Zn at the Ru(0001)/Si-terminated 3C-SiC(111) coincidence interface (interfacial solute density of one atom per 0.76 nm², 4:3 surface cells in coincidence at 30°, SiC side strained by 1.4% and 1.4%) was studied in PBEsol (remark: the same calculation in r2SCAN missed its lab check; an idealized interface, with no sites tried inside the SiC), where its Rice-Wang change in the work of separation per solute atom (negative if embrittling) (solute on the Ru fracture surface) equals -0.71 eV.

Within PBEsol, titanium substituting for aluminum at the Σ3 (112)[1-10] symmetric tilt grain boundary in L1_2 Al3Sc (one segregated atom for every 1.64 nm² of boundary) (remark: not checked against measurements; the cut leaves faces that lie above the crystal's plain ones) is found to have a Rice-Wang change in the work of separation per solute atom (negative if embrittling) (solute at its most stable site on either fracture surface) of 0.38 eV.

Within r2SCAN, Cl-for-Al substitution at the coincidence-site-lattice interface of NiAl(110) with O-terminated α-quartz SiO₂(0001) (one solute atom per 1.74 nm², with SiO₂ strained 2.9% and 0.8% to fit a 15:8 surface-cell match at 30° rotation) (remark: this method missed its lab check; an idealized interface, with no sites tried inside the SiO2; the partner has distorted; a lower, rearranged form isn't counted; the conductor would break within itself first; the fracture surfaces are metastable; the bare oxygen-rich face may have a lower form) is found to have a Rice-Wang change in the work of separation per solute atom (negative if embrittling) (solute on the NiAl fracture surface) of -2.38 eV and a change in the work of separation per area (solute on the NiAl fracture surface) of -0.22 J/m².

Ti at the Ir(111)/Ti-terminated TiN(111) coincidence interface (interfacial solute density of one atom per 1.02 nm², 16:13 surface cells in coincidence at 13.9°, TiN side strained by 0.8% and 0.8%) was studied in PBEsol (remark: the same calculation in r2SCAN missed its lab check; an idealized interface, with no sites tried inside the TiN; the conductor would break within itself first), where its Rice-Wang change in the work of separation per solute atom (negative if embrittling) (solute on the Ir fracture surface) equals -0.42 eV.

Within PBEsol, zinc at the coincidence-lattice interface of copper (111) with the (0001) face of β-phase Si3N4 (interfacial solute density of one atom per 0.50 nm², 9:1 surface cells in coincidence at 0°, Si3N4 side strained by -0.3% and -0.3%) (remark: the same calculation in r2SCAN missed its lab check; an idealized interface, with no sites tried inside the Si3N4; the conductor would break within itself first; the fracture surfaces are metastable) is found to have a Rice-Wang change in the work of separation per solute atom (negative if embrittling) (solute on the Cu fracture surface) of -0.22 eV.

Within PBEsol, Si at the Σ11 (113)[1-10] symmetric tilt grain boundary in fcc Rh (one solute atom per 0.84 nm²) (remark: only its sign in r2SCAN was checked against measurements) is found to have a Rice-Wang change in the work of separation per solute atom (negative if embrittling) (solute at its most stable site on either fracture surface) of -0.54 eV.

Within r2SCAN, MnP-type NiSi with Al substituted on Si sites at the (101) twin boundary (one segregated atom for every 1.01 nm² of boundary) (remark: not checked against measurements; the fracture surfaces are metastable) is found to have a Rice-Wang change in the work of separation per solute atom (negative if embrittling) (solute left where the cleavage finds it) of 0.12 eV, a change in the work of separation per area (solute left where the cleavage finds it) of 0.02 J/m² and a free-surface segregation energy from a substitutional site in bulk NiSi (negative if bound) (solute left where the cleavage finds it) of -0.02 eV.

Within PBEsol, Sn at the Cu(111)/Ta-terminated rock-salt TaN(111) coincidence interface (interfacial solute density of one atom per 0.72 nm², 13:9 surface cells in coincidence at 13.9°, TaN side strained by -2.3% and -2.3%) (remark: the same calculation in r2SCAN missed its lab check; an idealized interface, with no sites tried inside the TaN; the partner has distorted; the conductor would break within itself first) is found to have a Rice-Wang change in the work of separation per solute atom (negative if embrittling) (solute on the Cu fracture surface) of -1.09 eV.